[PBEsol on r2SCAN+rVV10 geometries] Ba/Hf co-doped CaTiO3 perovskite (2 Ba replacing Ca and 2 Hf replacing Ti per 8 f.u.), one quasi-random cell, stress-free, space group Cc, pseudocubic axes a ≤ b ≤ c (remark: not checked against measurements): mean Born effective charge of O along a = -2.93 e, mean Born effective charge of O along b = -2.93 e, mean Born effective charge of O along c = -2.71 e
[PBEsol on r2SCAN+rVV10 geometries] perovskite-phase SrZrO3 with 1 aluminum and 1 niobium co-substituted for zirconium in every 8 formula units, lowest arrangement found, stress-free, space group P-1, pseudocubic axes a ≤ b ≤ c (remark: not checked against measurements): mean Born effective charge of O along a = -2.78 e, mean Born effective charge of O along b = -2.77 e, mean Born effective charge of O along c = -2.76 e